Simulation summary

DFT-r2SCAN gives hexagonal Cd3CeP3 [P63/mmc] an effective mass of holes in the a–b plane of 42 mₑ. r²SCAN+rVV10 gives Ag2NpSe3 [P31m] an effective mass of holes in the a–b plane of 9.3 mₑ and a c-axis hole mass m_h,c of 1.9 mₑ. r²SCAN+rVV10 gives monoclinic LiPH2Se2 [C2/m] a hole effective mass along [010] of 0.43 mₑ, a valence-band hole effective mass at an angle of 7° to c of 1.7 mₑ and a m_h at 7° to the (100) plane normal of 8.7 mₑ. r²SCAN+rVV10 predicts that monoclinic HoPm2Na3Se6 [C2/m] has an effective mass of holes in the a direction of 0.83 mₑ, a hole effective mass along [010] of 0.83 mₑ and an effective mass of holes along c* of 1.4 mₑ. DFT-r2SCAN predicts that RbCa(NH2)3 [C2/c] has a c-axis hole mass m_h,c of 0.96 mₑ, a hole effective mass along [010] of 5.2 mₑ and an effective hole mass m_h along the reciprocal axis a* of 10 mₑ. r²SCAN+rVV10 gives monoclinic SnPu2K2S6 [C2/m] an effective mass of holes in the a direction of 1.3 mₑ and a hole effective mass along [010] of 17 mₑ. r²SCAN+rVV10 predicts that C12H10Cl2N6S2Zn [C2/c] has a hole effective mass along [010] of 1.5 mₑ, a valence-band hole effective mass at an angle of 13° to c of 18 mₑ and a m_h at 13° to the (100) plane normal of 37 mₑ. r²SCAN+rVV10 predicts that monoclinic Zn3PAt3 [Pm] has a hole effective mass along [010] of 0.39 mₑ, a hole mass 11° off the a-axis of 2.1 mₑ and a hole effective mass at 11 degrees from the direction perpendicular to the ab plane of 2.6 mₑ. r²SCAN+U gives triclinic CsMoAs2O8 [P-1] a m_h* (4° from b*) of 3.4 mₑ and a hole mass 3° off the a-axis of 5.7 mₑ. DFT-r2SCAN gives GdBi2O4I [P4/mmm] an effective mass of holes in the a–b plane of 0.52 mₑ. DFT-r2SCAN gives monoclinic Mg2YLiS4 [P2/m] an effective mass of holes at an angle of 8° to [101] of 0.49 mₑ, an effective mass of holes at an angle of 8° to [10−1] of 1.1 mₑ and a hole effective mass along [010] of 3.3 mₑ. r²SCAN+rVV10 predicts that monoclinic VCuRbTe3 [P21/m] has a hole effective mass along [010] of 2.3 mₑ, a valence-band hole effective mass at an angle of 3° to c of 3.4 mₑ and a m_h at 3° to the (100) plane normal of 19 mₑ.